| formula | space group | theory | remark | highest Γ-point phonon frequency [cm⁻¹] |
|---|---|---|---|---|
| SrPr2Sc2O7 | I4/mmm, tetragonal | DFT (r2SCAN) | has imaginary modes; without LO-TO splitting | 697 |